We ran r2SCAN meta-GGA on an ordered alloy with Os on 1 of 16 Ru sites in Ru (space group P63/mmc) (neutral Ru15Os cell of symmetry P-6m2, in tension along [0001], other stresses relaxed) and found that its transverse strain along [2-1-10] at 10.4% tensile strain is -1.7 %, its transverse strain along [2-1-10] at 10.9% tensile strain is -1.8 %, its transverse strain along [2-1-10] at 12.5% tensile strain is -2.1 % and its transverse strain along [2-1-10] at 15% tensile strain is -2.6 %.

We ran r2SCAN meta-GGA on titanium aluminide (TiAl) (space group P4/mmm, No. 123) (L1_0, uniaxial tensile stress along [101] with the remaining stress components relaxed to zero) (remark: run without spin, though a magnetic state lies lower at the highest stress) and found that its transverse strain perpendicular to the loading direction and to [010] at 1% tensile strain is 0.1 %, its transverse strain perpendicular to the loading direction and to [010] at 2.5% tensile strain is 0.4 %, its transverse strain perpendicular to the loading direction and to [010] at 5% tensile strain is 0.9 %, its transverse strain perpendicular to the loading direction and to [010] at 7.5% tensile strain is 1.2 %, its transverse strain perpendicular to the loading direction and to [010] at 10% tensile strain is 1.5 % and its transverse strain perpendicular to the loading direction and to [010] at 12.5% tensile strain is 1.8 %.

We ran DFT (PBEsol) on cobalt (Co) (space group Fm-3m, No. 225) ([100] tensile deformation with full transverse and shear relaxation) (remark: past the first instability in PBEsol) and found that its transverse strain along [010] at 30% tensile strain is -5.8 %, its transverse strain along [010] at 32.5% tensile strain is -6.1 %, its transverse strain along [010] at 35% tensile strain is -6.4 %, its transverse strain along [010] at 37.5% tensile strain is -6.6 %, its transverse strain along [010] at 40% tensile strain is -6.7 % and its transverse strain along [010] at 42.5% tensile strain is -6.9 %.

When niobium(IV) carbide (NbC) (space group Fm-3m, No. 225) ([110] tensile deformation with full transverse and shear relaxation) is calculated with r2SCAN meta-GGA (remark: past the first instability in r2SCAN), the transverse strain along [001] at 40% tensile strain is -5.7 %, the transverse strain along [001] at 42.5% tensile strain is -5.9 % and the transverse strain along [001] at 45% tensile strain is -6.0 %.

When platinum (Pt) (space group Fm-3m, No. 225) ([100] tensile deformation with full transverse and shear relaxation) is calculated with r2SCAN meta-GGA (remark: a lower, probably false magnetic state was set aside; past the first instability in r2SCAN), the transverse strain perpendicular to the loading direction and to [010] at 7.5% tensile strain is -2.7 %, the transverse strain perpendicular to the loading direction and to [010] at 10% tensile strain is -3.3 %, the transverse strain perpendicular to the loading direction and to [010] at 12.5% tensile strain is -3.9 %, the transverse strain perpendicular to the loading direction and to [010] at 15% tensile strain is -4.4 %, the transverse strain perpendicular to the loading direction and to [010] at 17.5% tensile strain is -4.8 % and the transverse strain perpendicular to the loading direction and to [010] at 20% tensile strain is -5.2 %.

We ran r2SCAN meta-GGA on palladium (Pd) (space group Fm-3m, No. 225) ([100] tensile deformation with full transverse and shear relaxation) (remark: a lower, probably false magnetic state was set aside; past the first instability in r2SCAN) and found that its transverse strain along [010] at 7.5% tensile strain is -2.8 %, its transverse strain along [010] at 10% tensile strain is -3.5 %, its transverse strain along [010] at 12.5% tensile strain is -4.1 %, its transverse strain along [010] at 15% tensile strain is -4.6 %, its transverse strain along [010] at 17.5% tensile strain is -5.0 % and its transverse strain along [010] at 20% tensile strain is -5.3 %.

We ran r2SCAN meta-GGA on platinum dialuminide (PtAl2) (space group Fm-3m, No. 225) (fluorite phase, relaxed tensile test along [111], constant confining pressure of 8 GPa, σ and ε referenced to the hydrostatically compressed crystal) (remark: past the first instability in r2SCAN) and found that its transverse strain along [1-10] at 10% tensile strain is -3.7 %, its transverse strain along [1-10] at 12.5% tensile strain is -4.6 %, its transverse strain along [1-10] at 15% tensile strain is -5.5 %, its transverse strain along [1-10] at 17.5% tensile strain is -6.3 %, its transverse strain along [1-10] at 18.8% tensile strain is -6.7 % and its transverse strain along [1-10] at 20% tensile strain is -7.2 %.

When CdS (space group F-43m) (in tension along [111], other stresses relaxed) is calculated with r2SCAN meta-GGA, the transverse strain perpendicular to the loading direction and to [1-10] at 15% tensile strain is -3.5 %, the transverse strain perpendicular to the loading direction and to [1-10] at 16.7% tensile strain is -3.5 %, the transverse strain perpendicular to the loading direction and to [1-10] at 17.5% tensile strain is -3.4 %, the transverse strain perpendicular to the loading direction and to [1-10] at 18.1% tensile strain is -3.3 %, the transverse strain perpendicular to the loading direction and to [1-10] at 18.8% tensile strain is -3.1 % and the transverse strain perpendicular to the loading direction and to [1-10] at 20% tensile strain is -2.6 %.

When niobium disilicide (NbSi2) (space group P6_222, No. 180) (C40 structure, uniaxial tension along [2-1-10], all other stress components relaxed) is calculated with r2SCAN meta-GGA, the transverse strain along [0001] at 1% tensile strain is -0.2 %, the transverse strain along [0001] at 2.5% tensile strain is -0.4 %, the transverse strain along [0001] at 5% tensile strain is -0.8 %, the transverse strain along [0001] at 7.5% tensile strain is -1.1 %, the transverse strain along [0001] at 10% tensile strain is -1.4 % and the transverse strain along [0001] at 12.5% tensile strain is -1.8 %.

We ran r2SCAN meta-GGA on AlAs (space group F-43m) (in tension along [210], other stresses relaxed) and found that its transverse strain along [001] at 1% tensile strain is -0.4 %, its transverse strain along [001] at 2.5% tensile strain is -1.0 %, its transverse strain along [001] at 5% tensile strain is -2.0 %, its transverse strain along [001] at 7.5% tensile strain is -3.2 %, its transverse strain along [001] at 10% tensile strain is -4.3 % and its transverse strain along [001] at 12.5% tensile strain is -5.6 %.

We ran r2SCAN meta-GGA on scandium mononitride (ScN) (space group Fm-3m, No. 225) ([100] tensile deformation with full transverse and shear relaxation) (remark: past the first instability in r2SCAN) and found that its transverse strain along [010] at 5% tensile strain is -0.9 %, its transverse strain along [010] at 7.5% tensile strain is -1.3 %, its transverse strain along [010] at 10% tensile strain is -1.7 %, its transverse strain along [010] at 12.5% tensile strain is -2.0 %, its transverse strain along [010] at 15% tensile strain is -2.3 % and its transverse strain along [010] at 17.5% tensile strain is -2.5 %.

When silicon carbide (SiC) (space group F-43m, No. 216) ([100] tensile test under a steady hydrostatic tensile preload of 2 GPa, otherwise free to deform, stress and strain zeroed after preloading) is calculated with r2SCAN meta-GGA, the transverse strain along [010] at 30% tensile strain is -1.2 %, the transverse strain along [010] at 32.5% tensile strain is -0.9 %, the transverse strain along [010] at 35% tensile strain is -0.8 %, the transverse strain along [010] at 37.5% tensile strain is -0.6 % and the transverse strain along [010] at 40% tensile strain is -0.7 %.

We ran r2SCAN meta-GGA on an ordered alloy formed by replacing 1 out of every 16 Mo atoms with Nb in molybdenum (Mo) (space group Im-3m, No. 229) (Mo15Nb cell in Pm-3m, no net charge, uniaxial-stress tension in [100], other stress components zero) and found that its transverse strain along [010] at 1% tensile strain is -0.3 %, its transverse strain along [010] at 2.5% tensile strain is -0.6 %, its transverse strain along [010] at 5% tensile strain is -1.2 %, its transverse strain along [010] at 7.5% tensile strain is -1.8 %, its transverse strain along [010] at 10% tensile strain is -2.4 % and its transverse strain along [010] at 12.5% tensile strain is -3.2 %.

When TiO2 (space group P42/mnm) (rutile-type structure, in tension along [001], other stresses relaxed) is calculated with r2SCAN meta-GGA (remark: past the first instability in r2SCAN), the transverse strain perpendicular to the loading direction and to [100] at 1% tensile strain is -0.3 %, the transverse strain perpendicular to the loading direction and to [100] at 2.5% tensile strain is -0.9 %, the transverse strain perpendicular to the loading direction and to [100] at 5% tensile strain is -1.7 %, the transverse strain perpendicular to the loading direction and to [100] at 7.5% tensile strain is -2.5 %, the transverse strain perpendicular to the loading direction and to [100] at 10% tensile strain is -3.2 % and the transverse strain perpendicular to the loading direction and to [100] at 12.5% tensile strain is -3.9 %.

When an ordered alloy formed by replacing 1 out of every 8 Ti atoms with Nb in titanium mononitride (TiN) (space group Fm-3m, No. 225) (neutral Ti7NbN8 cell of symmetry Fm-3m, in tension along [100], other stresses relaxed) is calculated with r2SCAN meta-GGA, the transverse strain along [010] at 1% tensile strain is -0.2 %, the transverse strain along [010] at 2.5% tensile strain is -0.4 %, the transverse strain along [010] at 5% tensile strain is -0.8 %, the transverse strain along [010] at 7.5% tensile strain is -1.1 %, the transverse strain along [010] at 10% tensile strain is -1.5 % and the transverse strain along [010] at 12.5% tensile strain is -1.8 %.

When nickel germanide (NiGe) (space group Pnma, No. 62) (isostructural with MnP, axes chosen so that b < a < c, pulled parallel to [001], only the axial stress nonzero) is calculated with r2SCAN meta-GGA, the transverse strain perpendicular to the loading direction and to [100] at 8.1% tensile strain is -2.3 %, the transverse strain perpendicular to the loading direction and to [100] at 8.5% tensile strain is -2.3 %, the transverse strain perpendicular to the loading direction and to [100] at 8.8% tensile strain is -2.3 %, the transverse strain perpendicular to the loading direction and to [100] at 9.1% tensile strain is -1.9 %, the transverse strain perpendicular to the loading direction and to [100] at 9.4% tensile strain is 3.2 % and the transverse strain perpendicular to the loading direction and to [100] at 10% tensile strain is 2.8 %.

When AuSn (space group P63/mmc) (NiAs-type structure, in tension along [0001], other stresses relaxed) is calculated with r2SCAN meta-GGA, the transverse strain perpendicular to the loading direction and to [2-1-10] at 1% tensile strain is -0.3 %, the transverse strain perpendicular to the loading direction and to [2-1-10] at 2.5% tensile strain is -0.8 %, the transverse strain perpendicular to the loading direction and to [2-1-10] at 5% tensile strain is -1.7 %, the transverse strain perpendicular to the loading direction and to [2-1-10] at 6.2% tensile strain is -2.2 %, the transverse strain perpendicular to the loading direction and to [2-1-10] at 6.6% tensile strain is -2.3 % and the transverse strain perpendicular to the loading direction and to [2-1-10] at 7.5% tensile strain is -2.7 %.

When an ordered alloy formed by replacing 1 out of every 16 W atoms with Pd in tungsten (W) (space group Im-3m, No. 229) (W15Pd cell in Pm-3m, no net charge, uniaxial-stress tension in [100], other stress components zero) is calculated with r2SCAN meta-GGA, the transverse strain along [010] at 1% tensile strain is -0.3 %, the transverse strain along [010] at 2.5% tensile strain is -0.8 %, the transverse strain along [010] at 5% tensile strain is -1.5 %, the transverse strain along [010] at 7.5% tensile strain is -2.3 %, the transverse strain along [010] at 10% tensile strain is -3.1 % and the transverse strain along [010] at 12.5% tensile strain is -4.0 %.

We ran r2SCAN meta-GGA on cadmium selenide (CdSe) (space group P6_3mc, No. 186) (B4 structure, tensile axis ∥ [10-10], uniaxial stress state) and found that its transverse strain along [-12-10] at 1% tensile strain is -0.5 %, its transverse strain along [-12-10] at 2.5% tensile strain is -1.2 %, its transverse strain along [-12-10] at 5% tensile strain is -2.2 %, its transverse strain along [-12-10] at 7.5% tensile strain is -3.1 %, its transverse strain along [-12-10] at 10% tensile strain is -3.9 % and its transverse strain along [-12-10] at 12.5% tensile strain is -4.5 %.

We ran r2SCAN meta-GGA on indium(III) phosphide (InP) (space group P6_3mc, No. 186) (B4 structure, tensile axis ∥ [0001], uniaxial stress state) and found that its transverse strain along [2-1-10] at 15% tensile strain is -1.8 %, its transverse strain along [2-1-10] at 16% tensile strain is -1.8 %, its transverse strain along [2-1-10] at 17.5% tensile strain is -1.8 % and its transverse strain along [2-1-10] at 20% tensile strain is -1.6 %.

We ran r2SCAN meta-GGA on magnesium fluoride (MgF2) (space group P4_2/mnm, No. 136) (rutile-type, tension parallel to [001] (other stress components fully relaxed)) (remark: past the first instability in r2SCAN) and found that its transverse strain perpendicular to the loading direction and to [100] at 35% tensile strain is -6.1 %, its transverse strain perpendicular to the loading direction and to [100] at 37.5% tensile strain is -6.3 % and its transverse strain perpendicular to the loading direction and to [100] at 40% tensile strain is -6.5 %.

We ran r2SCAN meta-GGA on Mo5Si3 (space group I4/mcm) (W5Si3-type structure, in tension along [110], other stresses relaxed) (remark: past the first instability in r2SCAN) and found that its transverse strain along [001] at 12.5% tensile strain is -2.9 %, its transverse strain along [001] at 15% tensile strain is -3.5 %, its transverse strain along [001] at 17.5% tensile strain is -4.0 %, its transverse strain along [001] at 20% tensile strain is -4.5 % and its transverse strain along [001] at 22.5% tensile strain is -4.8 %.

When tungsten disulphide (WS2) (space group P6_3/mmc, No. 194) (2H phase, stretched in the [10-10] direction, transverse and shear stresses relaxed) is calculated with r2SCAN+rVV10, the transverse strain along [-12-10] at 1% tensile strain is -0.2 %, the transverse strain along [-12-10] at 2.5% tensile strain is -0.5 %, the transverse strain along [-12-10] at 5% tensile strain is -1.0 %, the transverse strain along [-12-10] at 7.5% tensile strain is -1.5 %, the transverse strain along [-12-10] at 10% tensile strain is -1.9 % and the transverse strain along [-12-10] at 12.5% tensile strain is -2.4 %.

We ran r2SCAN meta-GGA on tungsten carbide (WC) (space group P-6m2, No. 187) (structure type WC, tensile axis ∥ [2-1-13], other σij = 0) and found that its transverse strain perpendicular to the loading direction and to [01-10] at 1% tensile strain is -0.2 %, its transverse strain perpendicular to the loading direction and to [01-10] at 2.5% tensile strain is -0.4 %, its transverse strain perpendicular to the loading direction and to [01-10] at 5% tensile strain is -0.8 %, its transverse strain perpendicular to the loading direction and to [01-10] at 7.5% tensile strain is -1.2 %, its transverse strain perpendicular to the loading direction and to [01-10] at 10% tensile strain is -1.5 % and its transverse strain perpendicular to the loading direction and to [01-10] at 12.5% tensile strain is -2.0 %.

When GeTe (space group R3m) (polar rhombohedral structure, in tension along [10-1-1], other stresses relaxed) is calculated with r2SCAN meta-GGA, the transverse strain along [-12-10] at 1% tensile strain is 0.0 %, the transverse strain along [-12-10] at 2.5% tensile strain is 0.0 %, the transverse strain along [-12-10] at 5% tensile strain is -0.1 %, the transverse strain along [-12-10] at 5.6% tensile strain is -0.2 %, the transverse strain along [-12-10] at 6.2% tensile strain is -0.3 % and the transverse strain along [-12-10] at 6.9% tensile strain is -0.3 %.

When nickel trialuminide (NiAl3) (space group Pnma, No. 62) (cementite structure with lattice parameters c < a < b, uniaxial tensile stress in the [001] direction, transverse stresses relaxed) is calculated with r2SCAN meta-GGA, the transverse strain perpendicular to the loading direction and to [100] at 1% tensile strain is -0.3 %, the transverse strain perpendicular to the loading direction and to [100] at 2.5% tensile strain is -0.6 %, the transverse strain perpendicular to the loading direction and to [100] at 5% tensile strain is -1.2 %, the transverse strain perpendicular to the loading direction and to [100] at 7.5% tensile strain is -1.8 %, the transverse strain perpendicular to the loading direction and to [100] at 10% tensile strain is -2.6 % and the transverse strain perpendicular to the loading direction and to [100] at 12.5% tensile strain is -3.2 %.

When SiO2 (space group P41212) (α-cristobalite structure, in tension along [110], other stresses relaxed) is calculated with r2SCAN meta-GGA (remark: the structure may change to another form before the highest stress; past the first instability in r2SCAN), the transverse strain perpendicular to the loading direction and to [001] at 37.5% tensile strain is -5.2 %, the transverse strain perpendicular to the loading direction and to [001] at 40% tensile strain is -5.6 %, the transverse strain perpendicular to the loading direction and to [001] at 42.5% tensile strain is -6.1 %, the transverse strain perpendicular to the loading direction and to [001] at 45% tensile strain is -6.5 %, the transverse strain perpendicular to the loading direction and to [001] at 47.5% tensile strain is -6.8 % and the transverse strain perpendicular to the loading direction and to [001] at 50% tensile strain is -7.1 %.

We ran r2SCAN meta-GGA on vanadium aluminum carbide (V2AlC) (space group P6_3/mmc, No. 194) (MAX phase, uniaxial tension along [2-1-10], all other stress components relaxed) (remark: run without spin, though a magnetic state lies lower at the highest stress) and found that its transverse strain perpendicular to the loading direction and to [0001] at 1% tensile strain is -0.2 %, its transverse strain perpendicular to the loading direction and to [0001] at 2.5% tensile strain is -0.4 %, its transverse strain perpendicular to the loading direction and to [0001] at 5% tensile strain is -0.9 %, its transverse strain perpendicular to the loading direction and to [0001] at 7.5% tensile strain is -1.4 %, its transverse strain perpendicular to the loading direction and to [0001] at 10% tensile strain is -1.8 % and its transverse strain perpendicular to the loading direction and to [0001] at 12.5% tensile strain is -2.0 %.

We ran r2SCAN meta-GGA on an ordered alloy formed by replacing 1 out of every 16 Cu atoms with As in copper (Cu) (space group Fm-3m, No. 225) (Cu15As (neutral, Im-3m), loaded in tension along [110] with the transverse and shear stresses relaxed) and found that its transverse strain perpendicular to the loading direction and to [001] at 1% tensile strain is 0.1 %, its transverse strain perpendicular to the loading direction and to [001] at 2.5% tensile strain is 0.4 %, its transverse strain perpendicular to the loading direction and to [001] at 5% tensile strain is 0.8 %, its transverse strain perpendicular to the loading direction and to [001] at 6.2% tensile strain is 1.1 %, its transverse strain perpendicular to the loading direction and to [001] at 7.5% tensile strain is 1.5 % and its transverse strain perpendicular to the loading direction and to [001] at 8.8% tensile strain is 1.8 %.

When antimony tritelluride (Sb2Te3) (space group R-3m, No. 166) (tetradymite structure, [2-1-10] tension, transverse and shear stresses relaxed) is calculated with r2SCAN+rVV10 (remark: past the first instability in r2SCAN+rVV10), the transverse strain along [01-10] at 20% tensile strain is -7.2 %, the transverse strain along [01-10] at 22.5% tensile strain is -7.7 %, the transverse strain along [01-10] at 24.2% tensile strain is -7.7 %, the transverse strain along [01-10] at 25% tensile strain is -7.7 %, the transverse strain along [01-10] at 25.6% tensile strain is -7.7 % and the transverse strain along [01-10] at 26.2% tensile strain is -7.7 %.